First-principles data

cleavage of hydrogen from surface-bound CHNH₂, with CHNH and H both staying adsorbed, on Ni₂Al₃(10-11) terminated by aluminum by rev-vdW-DF2 => r(N···H) of the scissile bond in the transition structure 1.50 angstrom, ν‡ (magnitude of the imaginary frequency, fixed slab) 1209 cm⁻¹, net QTAIM charge on the adsorbate in the transition state -1.96 e, E_ZPE(TS) − E_ZPE(IS) -0.21 eV
process Hf(NH₂)Br₄(a) → Hf(HBr)(NH)Br₃(a) at the Hf/N-terminated HfN(100) surface by rev-vdW-DF2 => r(N···H) of the scissile bond in the transition structure 2.48 angstrom, r(Br···H) of the newly forming bond in the transition structure 1.45 angstrom, ν‡ (magnitude of the imaginary frequency, fixed slab) 227 cm⁻¹, net QTAIM charge on the adsorbate in the transition state -1.11 e, E_ZPE(TS) − E_ZPE(IS) -0.18 eV
N₂H₄* → NH₂NH* + H* on Ru(0001) precovered with 1.3 dmpd nm⁻², 1.59 nm² cell, dmpd: 2,4-dimethylpentadienyl by rev-vdW-DF2 => r(N···H) of the scissile bond in the transition structure 1.50 angstrom, ν‡ (magnitude of the imaginary frequency, fixed slab) 1231 cm⁻¹, net QTAIM charge on the adsorbate in the transition state -0.21 e, E_ZPE(TS) − E_ZPE(IS) -0.26 eV